BaCa3Pd (Pm-3m) | r²SCAN+rVV10 | density of states within about 0.4 eV of the Fermi level 0.842 states/eV per atom
Hf3Rh2PdAl3 (P31m) | HSE06 | density of states within about 0.4 eV of the Fermi level 0.356 states/eV per atom
Sc4BiAsSe2 (P2/m) | LDA | density of states within about 0.4 eV of the Fermi level 0.474 states/eV per atom
HfZrInAl (P4mm), Sn substituting for In, 1 in 8 | PBEsol | density of states within about 0.4 eV of the Fermi level 0.652 states/eV per atom